{"formula": "SrAu2Ga2", "sg": "Fddd", "xc": "optB88-vdW", "density of states within about 0.2 eV of the Fermi level [states/eV per atom]": 0.486}
{"formula": "CoNi2", "sg": "P-3m1", "xc": "BEEF-vdW", "density of states within about 0.2 eV of the Fermi level [states/eV per atom]": 1.265, "mean Fermi velocity [10⁵ m/s]": 2.917, "spin polarisation near the Fermi level [%]": -75.72, "largest spin moment on one atom [μB]": 1.744}
{"formula": "MgZrPd2", "sg": "Cmmm", "case": "+3% biaxial strain in the (100) plane", "xc": "GGA-PBEsol", "density of states within about 0.2 eV of the Fermi level [states/eV per atom]": 0.682, "energy relative to the unstrained cell [meV/atom]": 13.13, "mean in-plane stress, positive in tension [GPa]": 3.723}
{"formula": "SrPd3Au2", "sg": "P6/mmm", "xc": "M11-L", "density of states within about 0.2 eV of the Fermi level [states/eV per atom]": 0.258}
{"formula": "neptunium (Np)", "sg": "P4/nmm", "xc": "HSE", "density of states within about 0.2 eV of the Fermi level [states/eV per atom]": 1.001, "mean Fermi velocity [10⁵ m/s]": 3.389, "energy relative to the Pnma structure [meV/atom]": 152.1}
{"formula": "TbNiBi", "sg": "F-43m", "xc": "PBEsol+SOC", "density of states within about 0.2 eV of the Fermi level [states/eV per atom]": 2.739, "largest spin moment on one atom [μB]": 5.710, "largest orbital moment on one atom, in size [μB]": 1.682}
{"formula": "1T-VS2", "sg": "P-3m1", "xc": "r²SCAN+D3(BJ)", "density of states within about 0.2 eV of the Fermi level [states/eV per atom]": 0.730, "mean Fermi velocity [10⁵ m/s]": 3.099}
{"formula": "MgTi3N", "sg": "Pm-3m", "xc": "r²SCAN", "density of states within about 0.2 eV of the Fermi level [states/eV per atom]": 0.628, "shear modulus (Hill average) [GPa]": 82.72, "Young's modulus (Hill average) [GPa]": 209.4, "elastic constant C11 [GPa]": 251.3, "elastic constant C12 [GPa]": 97.74, "elastic constant C44 [GPa]": 86.93}
{"formula": "YLuAu6", "sg": "Pmm2", "case": "+1.5% uniaxial strain along [001], other dimensions held", "xc": "r²SCAN", "density of states within about 0.2 eV of the Fermi level [states/eV per atom]": 0.316, "energy relative to the unstrained cell [meV/atom]": 2.544, "uniaxial stress, positive in tension [GPa]": 2.701}
{"formula": "NpP", "sg": "Fm-3m", "xc": "PBEsol+SOC", "density of states within about 0.2 eV of the Fermi level [states/eV per atom]": 2.661, "largest spin moment on one atom [μB]": 2.854, "largest orbital moment on one atom, in size [μB]": 3.375, "experiment": "ordered moment = 1.8 μB (NaCl type, for Np, smaller of two moments in 3+3- structure)"}
{"formula": "LaBi", "sg": "Pm-3m", "xc": "r²SCAN", "density of states within about 0.2 eV of the Fermi level [states/eV per atom]": 0.630, "mean Fermi velocity [10⁵ m/s]": 3.544}
{"formula": "IrCo5Al2", "sg": "Amm2", "xc": "r²SCAN", "density of states within about 0.2 eV of the Fermi level [states/eV per atom]": 0.882, "spin polarisation near the Fermi level [%]": -66.30, "largest spin moment on one atom [μB]": 1.809}
{"formula": "Fe3Ir4", "sg": "I4/mmm", "xc": "SOGGA", "density of states within about 0.2 eV of the Fermi level [states/eV per atom]": 1.131, "spin polarisation near the Fermi level [%]": -8.04, "largest spin moment on one atom [μB]": 2.257}
{"formula": "FeTi2BiO6", "sg": "I4mm", "xc": "r²SCAN", "density of states within about 0.2 eV of the Fermi level [states/eV per atom]": 0.267, "spin polarisation near the Fermi level [%]": 82.46, "largest spin moment on one atom [μB]": 3.603}
{"formula": "TiIrRhAl", "sg": "I-4m2", "case": "on the lattice of TiIrRhGa", "xc": "r²SCAN+SOC", "density of states within about 0.2 eV of the Fermi level [states/eV per atom]": 0.252, "mean Fermi velocity [10⁵ m/s]": 6.755}
{"formula": "CaPt2Au4", "sg": "I4/mmm", "case": "+2.4% uniaxial strain along [110]", "xc": "HSE", "density of states within about 0.2 eV of the Fermi level [states/eV per atom]": 0.313, "energy relative to the unstrained cell [meV/atom]": 4.811, "uniaxial stress, positive in tension [GPa]": 3.300}
{"formula": "SbGaSeTe2", "sg": "R3m", "case": "at 4 GPa", "xc": "vdW-DF-C09", "density of states within about 0.2 eV of the Fermi level [states/eV per atom]": 0.210}
{"formula": "Nb2Ti4Ta3", "sg": "P-3m1", "xc": "r²SCAN", "density of states within about 0.2 eV of the Fermi level [states/eV per atom]": 1.725}
{"formula": "TiNb3CN3", "sg": "R3m", "case": "-4.5% biaxial strain in the (10-10) plane", "xc": "MVS", "density of states within about 0.2 eV of the Fermi level [states/eV per atom]": 0.357}
{"formula": "Hf7In", "sg": "Cmmm", "case": "at 3 GPa", "xc": "SCAN", "density of states within about 0.2 eV of the Fermi level [states/eV per atom]": 1.050}
{"formula": "W3Sn", "sg": "Pm-3n", "xc": "DFT-LDA", "density of states within about 0.2 eV of the Fermi level [states/eV per atom]": 0.468}
{"formula": "Co2Ni2Cu", "sg": "R3m", "xc": "r²SCAN-L", "density of states within about 0.2 eV of the Fermi level [states/eV per atom]": 1.018, "spin polarisation near the Fermi level [%]": -70.49, "largest spin moment on one atom [μB]": 1.712}
{"formula": "Nb6InGa", "sg": "Pm-3", "case": "+1.2% uniaxial strain along [111]", "xc": "HSE", "remark": "doubtful: the cells may differ in a second way, such as a distortion that only some of them made, so their differences needn't come from the stated change", "density of states within about 0.2 eV of the Fermi level [states/eV per atom]": 0.855}
{"formula": "Y2Pd2In", "sg": "P4/mbm", "xc": "DFT-LDA", "density of states within about 0.2 eV of the Fermi level [states/eV per atom]": 0.525}